Task: estimate the VASP (PBEsol) result for GaP doped to 10^19.2 cm⁻³ with carbon and heat-treated at 375 °C following growth at 1000 °C in 10^−1.5 bar of hydrogen with the anion chemical potential a fraction 0 of the way from the anion-poor to the anion-rich limit.
Answer: log10 of the holes per cm³ 19.20, acceptor level 0.0392 eV and supersaturation 0.823 eV

Task: estimate the VASP (PBEsol) result for Si grown at 1100 °C and doped with B to 10^20.4 cm⁻³.
Answer: log10 of the holes per cm³ 20.40, acceptor level 0.0263 eV, log10 of the compensating charge per cm³ 13.15 and supersaturation 0.133 eV

Q: What does our DFT code (r²SCAN) give for aluminum-doped 4H-SiC with a doping concentration of 10^19 cm⁻³, grown at 1900 °C, an anion share of 1 and a hydrogen pressure of 10^−1 bar (remark: hydrogen from H2 or its compound with the anion, whichever gives it the lower chemical potential)?
A: The log10 of the holes per cm³ is 18.25, the acceptor level is 0.160 eV, the log10 of the compensating charge per cm³ is 13.12 and the supersaturation is -1.15 eV.

Task: estimate the VASP (PBEsol with hybrid band edges) result for Ge, doped with 10^19.8 cm⁻³ Al, grown at 900 °C.
Answer: log10 of the holes per cm³ 19.80, log10 of the compensating charge per cm³ 12.51, log10 of the solubility per cm³ 20.46 and supersaturation -0.400 eV